DFT results

## Sc2GeS [R-3m]
PET-MAD-S 1.6 (machine-learned potential) results
lowest ω_opt(Γ) (< 0 if imaginary): 190.7 cm-1

## Sr2MgSb2 [Cmc21]
r2SCAN results
volume per atom: 34.3 Å3/atom

## Al4SnSiS2 [I-4]
r2SCAN-L results
theoretical Eg^dir: 1.452 eV

## MgMn5SSe5 [Cm]
N12 results
remark: not the ground state
theoretical band gap Eg: 0.00 eV

## K3Cu2AgC6 [C2/m]
HSE06 results
theoretical band gap Eg: 3.01 eV

## AgAl [P4/mmm]
MACE-MPA-0 (machine-learned potential) results
ΔEf: -0.02 eV atom⁻¹

## 1T-niobium ditelluride [P-3m1]
optB86b-vdW results
theoretical band gap Eg: 0.00 eV
measured: NbTe2 (C2/m): band gap 0 eV (a metal, no gap)

## Zr2TiVN4 [I4/mmm]
mBEEF results
remark: not the ground state; doubtful
magnetic moment per atom: 0.19 μB per atom

## YPt6Sb [P4/mmm]
optPBE-vdW results
volume per atom: 17.5 Å3/atom

## L10 CoPt, -2% uniaxial strain along [001]
SevenNet-l3i5 (machine-learned potential) results
lowest ω_opt(Γ) (< 0 if imaginary): 140.9 cm-1

## W4CuAl3 [P3m1]
PBEsol results
ΔEf: 0.19 eV atom⁻¹

## M'-gadolinium tantalate
CHGNet 0.3.0 (machine-learned potential) results
remark: without LO-TO splitting
highest optical phonon frequency at Γ: 771 cm-1

## RbTaSI4 [C2]
LDA results
theoretical Eg^dir: 1.159 eV

## ordered TiSe0.5S0.5 [Imma], on the lattice of Zr2SeS
BEEF-vdW results
theoretical band gap Eg: 0.00 eV

## Cu2HgGeS2Te2 [Fmm2], -0.8% biaxial strain in the (010) plane
PBEsol results
mean density of states in a window of roughly ±0.2 eV centred on EF: 0.104 states/eV per atom
E_strained − E_unstrained: 1.040 meV per atom
mean in-plane stress σ∥ (positive = tensile): -0.907 GPa

## SrAg2GeSi [Fmm2]
HSE06 results
volume per atom: 21.0 Å3/atom

## ScZrRh6 [P4/mmm]
PET-OMat-S (machine-learned potential) results
lowest ω_opt(Γ) (< 0 if imaginary): 114.7 cm-1

## ordered Ge3.5Si2.5C [R3m]
r2SCAN results
ΔEf: 0.36 eV atom⁻¹

## Cd2CoSn [P63/mmc]
r2SCAN results
remark: without LO-TO splitting
highest optical phonon frequency at Γ: 214 cm-1

## Mg2ZnC3N6 [C2/m], at 16 GPa
PBEsol results
lowest ω_opt(Γ) (< 0 if imaginary): 153.6 cm-1
average high-frequency dielectric constant: 4.212
directionally averaged long-wavelength refractive index: 2.052

## KNaCu2Se2 [P-3m1], -1% biaxial strain in the (0001) plane
PET-OMAD-S+D3(BJ) (machine-learned potential) results
E_strained − E_unstrained: 2.176 meV per atom
mean in-plane stress σ∥ (positive = tensile): -1.783 GPa

## RuRhAl2 [P4/mmm]
r2SCAN results
single-crystal elastic constant C13: 138.3 GPa
single-crystal elastic constant C33: 381.6 GPa
single-crystal elastic constant C44: 130.1 GPa
Poisson's ratio νH in the Hill approximation: 0.257
polycrystalline P-wave velocity: 6.943 km/s
polycrystalline transverse sound velocity: 3.971 km/s

## YSc3Pt4Sb4 [P-43m]
LDA results
ΔEf: -1.22 eV atom⁻¹

## orthorhombic ZnSnN2 [Pna21]
PET-MAD-S 1.6 (machine-learned potential) results
volume per atom: 13.5 Å3/atom